Computed values

a free-standing (011) film of 8 cation layers cut from polar orthorhombic (Pca21) HfO2, polar axis c, with 1 × (OH⁻ added on the positive face and H⁺ added on the negative face) per 37 Å² cell by r²SCAN+rVV10 (remark: not checked against measurements; sensitive to the arrangement of H; the k-mesh can miss a band edge) => ionisation energy (polarization's positive face) 6.96 eV, ionisation energy (polarization's negative face) 5.64 eV, electron affinity (polarization's positive face) 2.89 eV, electron affinity (polarization's negative face) 1.57 eV, computed band gap (counting any surface states) 4.07 eV
bare NiSi(010), in the setting Pnma, whose b is the shortest axis, C atom (bonded to 3 H and Si; one of 3 alike) of intact adsorbed SiHMe3, coverage 0.89 per nm² by r²SCAN on r²SCAN+rVV10 geometries (remark: the thin slab distorts; the surface is metastable, as it has a lower form; the hole is probably overscreened in this small cell) => Bader charge of C (with the core hole, counting its charge) -1.40 e, adsorbate's gain of Bader electrons with the core hole (which overstates the charge transfer) 0.31
gaseous Mo(allyl)2, name: bis(allyl)molybdenum by binary-encounter-Bethe (BEB) theory on Hartree-Fock orbitals with an ωB97M-V threshold (remark: not checked against measurements; Hartree-Fock's electronic state may differ from DFT's; a ground state's spin is unsure) => total electron-impact ionization cross section at 50 eV 20.2 Å², total electron-impact ionization cross section at 70 eV 21.1 Å², total electron-impact ionization cross section at 100 eV 20.3 Å², total electron-impact ionization cross section at 200 eV 15.9 Å², total electron-impact ionization cross section at 500 eV 9.28 Å², total electron-impact ionization cross section at 1000 eV 5.61 Å²
Ti(C₆H₆)₂* on γ-TiAl(110) with Al termination by rev-vdW-DF2 => longest Ti-C bond length within the adsorbate 2.28 Å, longest C-C bond length within the adsorbate 1.43 Å